Computed values

1. gaseous GaMe2(OtBu), name: (tert-butoxo)dimethylgallium: ωB97M-V//ωB97X-D3(BJ) cation energy change on optimisation from the neutral molecule's geometry -0.80 eV
2. gaseous MgMe, name: methylmagnesium: ωB97M-V//ωB97X-D3(BJ) cation energy change on optimisation from the neutral molecule's geometry -0.05 eV, energy change of the anion on relaxation from the neutral geometry -0.03 eV
3. gaseous COBr, name: bromooxocarbon: ωB97M-V//ωB97X-D3(BJ) cation energy change on optimisation from the neutral molecule's geometry -1.89 eV, energy change of the anion on relaxation from the neutral geometry (anion consists of weakly bound fragments) -1.36 eV
4. gaseous AlCl2(dmp), name: dichloro(3-dimethylaminopropyl)aluminium: ωB97M-V//ωB97X-D3(BJ) cation energy change on optimisation from the neutral molecule's geometry -1.07 eV
5. gaseous ZnEt(NEtMe), name: ethyl(ethylmethylamido)zinc: ωB97M-V//ωB97X-D3(BJ) cation energy change on optimisation from the neutral molecule's geometry -0.19 eV
6. gaseous SiMeBr2, name: dibromo(methyl)silicon: ωB97M-V//ωB97X-D3(BJ) cation energy change on optimisation from the neutral molecule's geometry -1.12 eV, energy change of the anion on relaxation from the neutral geometry -0.91 eV
7. gaseous Zr(OH)3, name: trihydroxozirconium: ωB97M-V//ωB97X-D3(BJ) cation energy change on optimisation from the neutral molecule's geometry -0.23 eV, energy change of the anion on relaxation from the neutral geometry -0.07 eV
8. gaseous CrO2(OH), name: hydroxodioxochromium: ωB97M-V//ωB97X-D3(BJ) cation energy change on optimisation from the neutral molecule's geometry -0.39 eV
9. gaseous SiBr(NMe2)3, name: bromotris(dimethylamino)silane: ωB97M-V//ωB97X-D3(BJ) cation energy change on optimisation from the neutral molecule's geometry -0.66 eV
10. gaseous BMe2Cl, name: chlorodimethylborane: ωB97M-V//ωB97X-D3(BJ) cation energy change on optimisation from the neutral molecule's geometry -0.36 eV
11. gaseous Ti(vinyl)Cl3, name: trichloro(vinyl)titanium: ωB97M-V//ωB97X-D3(BJ) cation relaxation energy (E_rearranged − E_neutral geometry) -1.82 eV, energy change of the anion on relaxation from the neutral geometry -0.50 eV
12. gaseous AlCl(OMe), name: chloro(methoxo)aluminium: ωB97M-V//ωB97X-D3(BJ) cation energy change on optimisation from the neutral molecule's geometry -1.30 eV, energy change of the anion on relaxation from the neutral geometry -0.48 eV
13. gaseous PtCl, name: platinum monochloride: ωB97M-V//ωB97X-D3(BJ) cation energy change on optimisation from the neutral molecule's geometry -0.07 eV, energy change of the anion on relaxation from the neutral geometry 0.00 eV
14. gaseous TeCl(SMe), name: chloro(methanethiolato)tellurium: ωB97M-V//ωB97X-D3(BJ) cation energy change on optimisation from the neutral molecule's geometry -0.24 eV, energy change of the anion on relaxation from the neutral geometry -1.24 eV
15. gaseous ZnEt(NEt2), name: (diethylamido)(ethyl)zinc: ωB97M-V//ωB97X-D3(BJ) cation energy change on optimisation from the neutral molecule's geometry -0.19 eV
16. gaseous Se(NH2)(OiPr), name: amido(isopropoxo)selenium: ωB97M-V//ωB97X-D3(BJ) (remark: the ion is at best metastable) cation energy change on optimisation from the neutral molecule's geometry -0.64 eV